DFT results

A (112̄0)-oriented surface of Zn₂Au₄YMg (R3̄m, #166) (6.7-Å-thick slab) was studied in BEEF-vdW, where its work function Φ equals 4.32 eV. A neutral Sr interstitial (Srᵢ) in Al₄Au₃MgSr₂ (P4̄m2, #115) (calculated in a cell of 30 atoms) was studied in r²SCAN, where its maximum change in position of a host atom equals 1.750 Å. Within optPBE-vdW, Sc2N (P63mc) is found to have a density of electronic states g(E) within roughly 0.2 eV on either side of the Fermi level of 0.798 states/eV per atom. A W-on-Mo substitution (WMo) in MoNb₂Si₂ (P4/mbm, #127) (substitution level 1/6) was studied in r²SCAN, where its a-axis length equals 6.586 Å, its c lattice constant equals 3.531 Å, its ⟨d⟩ from the doped site to its 4 NNs equals 2.595 Å and its change in average atomic volume equals -0.045 %. The (100) surface of RuIr5 (Cmmm) (3.8 Å film) was studied in r²SCAN, where its work function Φ equals 5.64 eV. A (010)-oriented surface of VNbC (C2/m, #12) (7.5-Å-thick slab) was studied in GGA-PBEsol, where its density of electronic states g(E) within roughly 0.2 eV on either side of the Fermi level equals 0.763 states/eV per atom. Within GGA-PBEsol, InAl2As3 (Cc) is found to have a mean atomic volume of 24.4 Å³ per atom. filled skutterudite Ru₄PrAs₁₂ was studied in r²SCAN (remark: doubtful: the cell isn't fully relaxed), where its density of electronic states g(E) within roughly 0.4 eV on either side of the Fermi level equals 0.544 states/eV per atom, its spin polarization P close to the Fermi level equals 49.11 % and its highest spin magnetic moment among all atomic sites equals 2.240 Bohr magnetons. Pd3PtSi4 (Pm) was studied in DFT-LDA, where its density of electronic states g(E) within roughly 0.4 eV on either side of the Fermi level equals 0.276 states/eV per atom. WMg₃N₃ (Cmcm, #63) was studied in r²SCAN, where its a-axis length equals 8.427 Å, its b equals 8.613 Å and its c lattice constant equals 4.427 Å. An Ir-on-Ru substitution (IrRu) in Ga₂ZnRuSc₄ (R3̄m, #166) (substitution level 1/4) was studied in MS1 (remark: doubtful: it includes the strain energy of another functional's geometry), where its energy of substitution equals -0.69 eV. Within r2SCAN+D3(BJ)-ATM, a neutral Ti-site vacancy (VTi) (site 2 of 2) in Ti₃Zr₂C₅ (R3̄m, #166) (calculated in a cell of 40 atoms) is found to have a density of electronic states g(E) within roughly 0.4 eV on either side of the Fermi level of 0.245 states/eV per atom.